Calculations on 2H-phase MoS2 (P63/mmc) with 4.17% Fe-for-Mo substitution (dopant concentration 7.7×10²⁰ cm⁻³) (bulk layered crystal, periodic array of neutral dopants, at the undoped r2SCAN+rVV10 lattice, second-lowest competing form, site symmetry -6m2) with r2SCAN+rVV10 (remark: not checked against measurements) yield a relative energy versus the ground-state form with site point symmetry mm2 of 0.09 eV, an average bond length around Fe of 2.422 Å, a Fe off-centering distance of 0.00 Å and a total spin moment per impurity of 2.01 Bohr magnetons.